compound & symmetry & method & remark & energy of formation [eV/atom] & lab value \\
\hline
AuAlS$_{2}$ & I$\bar{4}$2d & rSCAN & - & -0.74 & - \\
Be2Mg2SeTe3 & P-4m2 & vdW-DF3-opt1 & - & -0.67 & - \\
CsCaN$_{3}$O$_{6}$ & R3 & MACE-MPA-0 (machine-learned potential) & - & -1.21 & - \\
PdCuSb$_{2}$ & P$\bar{3}$m1 & r2SCAN+SOC & - & -0.21 & - \\
MgCd3S3Se & Cm & PET-OMAD-S (machine-learned potential) & - & -0.80 & - \\
Ba2IrAgC & P4/mmm & HSE06 & doubtful: it includes the strain energy of another functional's geometry & -0.19 & - \\
MoSnO$_{4}$ & P2$_{1}$3 & GAM & - & -1.63 & - \\
MgInAlTe$_{4}$ & I$\bar{4}$ & LDA & doubtful: it includes the strain energy of another functional's geometry & -0.47 & - \\
CsRbCu$_{4}$V$_{2}$S$_{8}$ & Pm & optPBE-vdW & - & -0.98 & - \\
TaW2N3 & P4/mmm & MACE-MPA-0 (machine-learned potential) & - & -0.43 & - \\
ordered In$_{0.2}$Al$_{0.8}$P & Cm & PBEsol & - & -0.50 & - \\
NaZnIrH$_{6}$ & F$\bar{4}$3m & MACE-MPA-0 (machine-learned potential) & - & -0.20 & - \\
BaSrHgP$_{2}$ & Cmc2$_{1}$ & PBEsol & - & -0.91 & - \\
delta-Al$_{3}$Ni$_{2}$ & - & PET-OMat-S (machine-learned potential) & - & -0.61 & formation enthalpy -67.5 kcal/mol (298 K) \\
AgHg$_{2}$GaSe$_{2}$S$_{2}$ & Cm & MS0 & - & -0.28 & - \\
RhSn$_{2}$ & Fm$\bar{3}$m & RPA@r2SCAN & - & -0.44 & - \\